Simulation summary

## Ag3CoO3 (space group P42/mnm, #136)
PBE+U results
largest spin moment on one atom: 1.890 μB

## Mn2FeVO6 (space group P-1, #2)
r²SCAN results
largest spin moment on one atom: 4.450 μB